Simulation summary

Crystal & Space group & Theory & Result \\
\hline
CaCsI$_{2}$Br & P4/mmm & r²SCAN+rVV10 & m*$_{DOS}$ (electrons) 0.75 m_0; N$_{c}$ at 300 K 1.6e+19 cm⁻³; energy separation to the next conduction band 0.18 eV; effective mass of holes 1.2 m_0; density-of-states mass m$_{d}$* for holes 2.2 m_0; valence-band effective DOS at 300 K 8.1e+19 cm⁻³ \\
CoLi$_{2}$O$_{7}$P$_{2}$ & #15 & r²SCAN+U & m*$_{DOS}$ (electrons) 36 m_0; N$_{c}$ at 300 K 5.5e+21 cm⁻³; energy offset of the next same-spin conduction band 0.06 eV; effective mass of holes 16 m_0; density-of-states mass m$_{d}$* for holes 12 m_0; valence-band effective DOS at 300 K 1.1e+21 cm⁻³ \\